First-principles data

## gaseous S(OEt)2, name: diethoxosulfur
ωB97M-V//ωB97X-D3(BJ) results
positive-ion energy change on relaxing from the neutral's geometry: -0.63 eV